DFT results

- TlI3 (R-3m): r2SCAN+rVV10 CBM effective mass 0.34 m0
- barium lead manganese selenide (BaPbMnSe3) (Cmcm): r2SCAN+rVV10 atomic volume 29.1 A^3/atom